According to r²SCAN+rVV10, trigonal AgRh₂Ir₃As₄Te₈ (space group No. 147) has a formation energy per atom of -0.34 eV atom⁻¹.

According to a thermal average over PBEsol's bands (fitted to HSE06's), 2H-LiTaSe₂ (carriers: holes) has a hole conductivity effective mass (HSE06 bands) of 0.628 m_e.

At the HSE06 level, orthorhombic CaPd₃O₆ (space group No. 65) shows a magnetization M of 0.00 μB per atom.

According to r²SCAN+rVV10, trigonal Ga₃Mo₄Se₁₁ (space group No. 150) has a theoretical energy gap of 1.22 eV.

According to r2SCAN, cubic ordered Pt₃Ga₀.₅Al₀.₅ (space group No. 225) has a formation energy per atom of -0.59 eV atom⁻¹.

At the r2SCAN level, rhombohedral Sc₃BN (space group No. 166) (remark: the magnetic order is undecided) shows a magnetization M of 0.03 μB per atom.

At the Boltzmann equation in r²SCAN+U level, monoclinic Mg₂Ni₃O₅ (space group No. 11) (temperature: 300) shows a mean phonon Γ/ω (r2SCAN+U, 300 K) of 1.3 % and a wave-like tunneling fraction of the lattice thermal conductivity at 300 K from the Boltzmann transport equation with r2SCAN+U of 10.95 %.

According to r²SCAN0, monoclinic Cs₄Al₂O₄(O₂) (space group No. 12) has a theoretical energy gap of 4.25 eV.

At the r²SCAN+U level, ZnCoAl4O8 (space group F-43m) shows a formation energy per atom of -2.91 eV atom⁻¹.

At the r²SCAN+U level, rhombohedral NiPdO₃ (space group No. 148) shows a K_0 of 200 GPa.

At the BSE on r²SCAN level, (SOF3)(BF4) (space group R3m) shows a linear dichroism in S K-edge XAS of 1.77 Mb and a BSE core-exciton binding energy of the first S K-edge peak of 6.2 eV.

According to r2SCAN, tetragonal CoRhSi₄ (space group No. 141) has an average volume per atom of 13.6 A^3/atom.

At the derived from AMSET without the carriers' screening of phonons (r²SCAN's bands fitted to HSE06's, with spin-orbit coupling), and from the phonons' Boltzmann equation (r²SCAN+rVV10) level, monoclinic ordered Mg₀.₅Cd₀.₅Te₀.₇₅Se₀.₂₅ (space group No. 5) shows a dimensionless figure of merit at 900 K, optimised over electron concentration, with the phonon thermal conductivity scaled from 300 K of 0.31.

According to r2SCAN, trigonal Pt₃Al₅Ge (space group No. 156) has a theoretical energy gap of 0.00 eV.

According to LDA, orthorhombic Sc₄TiO₈ (space group No. 38) has a shear modulus G of 47 GPa and a Young's modulus of elasticity of 129 GPa.

At the r2SCAN level, tetragonal Sc₄Rh₃Ir (space group No. 139) shows a formation energy per atom of -1.09 eV atom⁻¹.

At the r²SCAN+rVV10 level, SrPdO3 (space group Pnma) shows an average volume per atom of 12.2 A^3/atom.

At the DD-RSH-CAM level, rock-salt MgO shows a theoretical excess of the smallest direct bandgap over the fundamental bandgap at the DD-RSH-CAM level of 0.00 eV.

According to HSE06 with spin-orbit coupling where it matters, at 300 K, monoclinic ordered Ge₀.₇₅Si₀.₂₅S₂ (space group No. 9) has a hole density-of-states effective mass (HSE06) of 1.82 m_e.

At the r2SCAN level, monoclinic Ca₂IrNbO₆ (space group No. 14) shows a K_0 of 191 GPa.

At the r²SCAN+rVV10 level, orthorhombic (ClF₂)(PF₆) (space group No. 54) shows a mass per unit volume of 2.89 g/cm3, a formation energy with respect to competing phases of -3 meV per atom and a cohesive energy per atom of 3.19 eV atom⁻¹.

According to r2SCAN, trigonal La₃Al₂I₄ (space group No. 156) (remark: the magnetic order is undecided) has a site magnetic moment (max.) of 0.37 μ_B, a magnetization of 0.05 T and a magnitude of the spin polarisation P at the Fermi energy of 16 %.

According to Boltzmann equation in PET-MAD, on a structure that the potential relaxed and DFT didn't, hexagonal SrLaY₃Ge₃O₁₃ (space group No. 173) (temperature: 300) has a fractional contribution of the wave-like channel to κ_ph at T = 300 K from the BTE using a machine-learning potential (MLP) of 35.08 %, a 4ph share of the total scattering rate of heat-carrying phonons at 300 K (phonon BTE with an ML potential) of 5.9 %, a Λ at κ_cum/κ_L = 0.5 (MLP-based phonon BTE, 300 K) of 13.1 nm, a lattice contribution to the a-axis thermal conductivity at 300 K (MLFF + BTE) of 1.35 W/mK, a b-axis lattice thermal conductivity at 300 K (machine-learned interatomic potential, phonon BTE) of 1.35 W/mK and a MLIP-based BTE lattice thermal conductivity along c at 300 K of 2.15 W/mK.

According to HSE06 with spin-orbit coupling where it matters, over all directions, monoclinic ScAlO₃ (space group No. 12) has an average electron effective mass of 1.33 m_e.

According to r2SCAN, tetragonal In₂GeAs (space group No. 115) has a theoretical energy gap of 0.00 eV.

According to isotropic Eliashberg theory in PBEsol, AlB2-type NbB₂ has a superconducting transition temperature from isotropic Eliashberg theory of 8.6 K. As measured, NbB2 (P6/mmm) has a superconducting temperature of 0.62 K (conflicting reports).

According to derived from AMSET without the carriers' screening of phonons (r²SCAN's bands fitted to HSE06's, with spin-orbit coupling), and from the phonons' Boltzmann equation (r²SCAN), monoclinic ordered Mg₀.₅Hg₀.₂₅Zn₀.₂₅Sb (space group No. 4) (temperature: 300) has a dimensionless figure of merit at 600 K, optimised over electron concentration, with the phonon thermal conductivity scaled from 300 K of 2.09.

According to G0W0@r²SCAN (with r²SCAN's spin-orbit coupling added), cubic Zn₃BeS₄ (space group No. 215) has a theoretical minimum direct band gap (G0W0+SOC) of 4.41 eV and a theoretical G₀W₀+SOC gap difference E_g(direct) − E_g(fundamental) of 0.00 eV.

According to r2SCAN, the (0001) surface of Gd2O3 (space group R-3c) has a surface formation energy of 1.43 J/m².

At the r²SCAN+rVV10 level, rhombohedral CdTe₂ (space group No. 166) shows a formation energy per atom of -0.18 eV atom⁻¹.

At the r²SCAN+U level, a (001)-oriented monoclinic FeSn₂SbO₈ surface (space group No. 3) shows a surface formation energy of 2.70 J/m².

At the r2SCAN level, Cu2ZnP8 (space group P21/c) shows a formation energy per atom of -0.16 eV atom⁻¹.